PET-OMat-S (machine-learned potential) gives 6H-SiC (P6₃mc) (starting from P63mc structure 1) an energy relative to the P3m1 structure of 0.50 meV/atom.